First-principles data

| Compound | Symmetry | Case | Method | Remark | Result |
|---|---|---|---|---|---|
| zinc-blende gallium phosphide | F4̄3m, no. 216 | arsenic on the gallium site (As(Ga)), charge -1, spin 1/2, about C3v symmetry, nucleus: Ga with 4 P at 2.35 to 2.37 Å, 3.14 Å from the atom with the most spin, mean of 3 alike | HSE06 | - | atomic spin population (Voronoi partitioning) 0.009 electrons; net s-electron spin within the atom's projector augmented-wave sphere -0.002 electrons; p-projected spin magnetization within the atom's PAW sphere -0.005 electrons; Nd↑ − Nd↓ in the atom's PAW sphere 0.008 electrons |
| gallium nitride | P6₃mc, no. 186 | recoil event initiated on the gallium sublattice, wz structure, 4 N nearest neighbours, 192 atoms at 0 K, kick direction [0.78 0.11 -0.89 -1], angular offset 52° from a neighbour bond, impact parameter 1.1 Å relative to the Ga atom 4.4 Å along the path, one simulation with 29.7 eV kinetic energy given to the PKA | r2SCAN molecular dynamics | - | potential energy relative to the perfect crystal at 58.24 fs 18.40 eV; potential energy relative to the perfect crystal at 86.42 fs 22.84 eV; potential energy relative to the perfect crystal at 131.15 fs 21.90 eV; potential energy relative to the perfect crystal at 193.09 fs 18.90 eV; potential energy relative to the perfect crystal at 288.91 fs 17.77 eV; potential energy relative to the perfect crystal at 436.28 fs 17.55 eV |
| elementary step SiH₃CH₃* → SiH₂CH₃* + H* on δ-phase Ni₂Si(100) in the b < a < c axis setting (Ni termination) with Cl pre-adsorbed at 5.7 per nm² | - | surface cell area 1.05 nm² | rev-vdW-DF2 | the saddle is mainly another motion than the bond's breaking | Si–H distance in the transition state, breaking bond 2.89 angstrom; magnitude of the imaginary frequency at the transition state in the rigid-slab approximation 93 cm-1; net QTAIM charge on the adsorbate in the transition state 0.12 e; zero-point energy contribution to the forward activation barrier -0.07 eV |
| tungsten carbide | P6̄m2, no. 187 | free-standing (0001) slab, 1.28 nm thick,, 9 atomic layers thick, W-terminated top and bottom, top side covered with 6.8 ordered O adatoms per nm², current in the [11̄00] direction at 300 K | RPBE on rescaled r2SCAN geometries | not checked against measurements | ballistic-limit G/W 5.87 G₀/nm; area-normalized ballistic conductance 0.354 ×10¹⁵ S/m²; ballistic conductance per area normalized to the bulk value 1.29; (σ/τ)/(σ/τ)_bulk at equal constant τ 1.28; G_bal/G_bal,clean along the same crystal direction 0.882 |
| gaseous CoCp(NCMe) | - | name: (acetonitrile)(cyclopentadienyl)cobalt | G0W0@ωB97X-D3(BJ)//ωB97X-D3(BJ) | not checked against measurements; a ground state's spin is unsure | EB of occupied level 13 (numbered from the HOMO, degenerate levels grouped) 12.7 eV; EB of occupied level 14 (numbered from the HOMO, degenerate levels grouped) 12.8 eV; EB of occupied level 15 (numbered from the HOMO, degenerate levels grouped) 12.8 eV; EB of occupied level 16 (numbered from the HOMO, degenerate levels grouped) 12.8 eV; EB of occupied level 17 (numbered from the HOMO, degenerate levels grouped) 13.5 eV; EB of occupied level 18 (numbered from the HOMO, degenerate levels grouped) 13.5 eV |
| chlorine-modified reconstructed m-HfO₂(001), with O replaced by 2 Cl (0.9 per 100 Å²) | - | recoil ejection of Cl from the surface, outermost Cl atom with 1 Cl-Hf bond to the surface, 6.837 eV recoil along the outward surface normal, 1.06 nm² cell, 0 K, single trajectory | r2SCAN molecular dynamics | the fragment may still share charge with the slab where its flight was stopped | ΔPE at 82.98 fs 4.94 eV |
| h-boron nitride | - | complex of beryllium on the boron site and carbon on the nitrogen site (Be(B)–C(N)), at the measured lattice, charge +1, spin 1/2, about Cs symmetry, nucleus: B with 2 N at 1.43 to 1.44 Å and 1 C at 1.53 Å, 2.94 Å from the atom with the most spin, mean of 2 alike | r2SCAN on HSE06 geometries | - | e²qQ/h for ¹¹B 4.02 MHz; atomic spin population (Voronoi partitioning) 0.002 electrons |
| surface reaction Rh(CH₂CHCH₂)(CO)₂* + O* ⟶ Rh(CH₂CHCH)(CO)₂* + OH* on the Rh(111) slab | - | - | harmonic transition-state theory on optB88-vdW//rev-vdW-DF2 | the same calculation in rev-vdW-DF2 missed its lab check on barriers; a ligand is bound by another atom than usual | log10 kb (s⁻¹ per site, unit coverages) at 300 °C 2.1 |
| clean Ge(100)-p(2×2) buckled-dimer surface after addition of 1.6 O atoms per nm² | - | recoil ejection of Ge from the surface, kick along the outward normal to the Ge atom, which has 3 Ge-Ge and 2 Ge-O bonds to the surface and lies 0.82 Å below the highest atom, 1.28 nm² cell at 0 K, one trajectory after a recoil of 5.984 eV, the departing fragment being the kicked atoms with any ligands that hung on them, less any that have broken away | r2SCAN molecular dynamics | - | maximum restoring force on the departing fragment 2.86 eV/Å; height gained by the departing fragment at the maximum pull-back force 0.65 angstrom |
| polar o-phase Hf₀.₅Zr₀.₅O₂ (Pca21, No. 29) with Se at an anion-site fraction of 1.56% | - | unstressed, a single quasi-random Hf₁₆Zr₁₆O₆₃Se supercell, uniform P reversal in which polar and spacer layers trade places | PBEsol | not checked against measurements | energy difference between the reversed and initial states at fixed dopant positions 26.5 meV per formula unit; switched charge density along c divided by two (Ps) 51.1 μC/cm2 |
| aqueous cleavage of the Ge-O bond of Ge(GeH3)3-OH (a cluster model of germanium) by acid hydrolysis with H3O⁺ | - | with 3 extra explicit water molecules and 1 M etchant, via an associative route | B3LYP-D4/C-PCM | this method missed its lab check; the vibrations don't confirm a saddle | rise in G at 25 °C evaluated between the same two points as the ωB97M-V barrier 30.2 kJ/mol |
| a-InGaZnO (In:Ga:Zn = 10:1:1) | - | O atom (of a hydroxyl; neighbours In at 2.08 Å (which has 3 O), In at 2.21 Å (6 O), In at 2.43 Å (5 O); H at 1.017 Å; 1.02 Å from the defect) at interstitial H (charge -1; as a hydroxyl; nearest metals In at 2.6 Å, In at 2.6 Å, In at 2.7 Å, In at 2.8 Å and In at 3.1 Å) | r2SCAN | such values missed their lab check; a learned potential made the glass; it may ionize in a larger cell; metals trap two of the electrons, and in HSE06 such forms are almost never as stable as charge +1 | ¹⁷O NMR quadrupolar coupling parameter C_Q -3.96 MHz; ηQ 0.38 |
| reaction Ir(MeCp)(cod)* + O* → Ir(MeCp)* + cyclo[CH(O)CH2CH2CHCHCH2CH2CH]* on Ir(100) | - | cod: 1,5-cyclooctadiene | r2SCAN+rVV10//rev-vdW-DF2 | this method puts whole depositions too far uphill | reaction energy for separately adsorbed reactants and products -3.48 eV |
| monoclinic zirconia | P2₁/c, no. 14 | complex of niobium on the zirconium site and scandium on the zirconium site (Nb(Zr)–Sc(Zr)), charge -1, spin 1/2, about C1 symmetry, nucleus: O with 1 Nb at 2.13 Å and 3 Zr at 2.16 to 2.28 Å, 2.13 Å from the atom with the most spin | DD-PBE0 on HSE06 geometries | - | Fermi contact hyperfine coupling a_iso of ¹⁷O 1.52 MHz; uniaxial hyperfine constant b of the oxygen-17 nucleus (A∥ = a + 2b) -2.48 MHz; atomic spin population (Voronoi partitioning) 0.023 electrons |
| niobium | Im3̄m, no. 229 | free-standing (110) slab, 0.7 nm thick,, 3 atomic layers thick, top surface covered by an ordered nitrogen overlayer at 6.4 atoms nm⁻² | PBEsol on rescaled r2SCAN geometries | not checked against measurements | energy of adsorption per nitrogen atom from 1/2 N₂, negative when bound, neglecting zero-point vibrations -1.96 eV |
| beta-gallium oxide | - | rhodium on the gallium site (Rh(Ga)), charge +2, spin 1, on the Ga site with 6 O at a mean 2.00 Å, about Cs symmetry, nucleus: Rh with 6 O at 1.91 to 2.01 Å, part of the defect and with the most spin | HSE06 | transition-metal guests' couplings missed their lab check; the orbital term is left out, and may be large | A_iso(¹⁰³Rh) 35.8 MHz; anisotropic ¹⁰³Rh hyperfine constant b (A∥ = a + 2b) -10.1 MHz |